Task: estimate the CCSD(T)//ωB97X-D3(BJ) result for dissociative electron ionisation of an isolated InBr3 molecule into InBr2⁺, atomic bromine and 2 outgoing electrons (remark: not checked against measurements).
Answer: thermochemical threshold at 0 K 10.96 eV

Q: What does r²SCAN-D4//ωB97X-D3(BJ) give for the gas-phase dissociative ionization e⁻ + InMe2(AsH3) → InMe(AsH3)⁺ + CH3 + 2 e⁻ (remark: not checked against measurements)?
A: The thermochemical threshold at 0 K is 7.88 eV.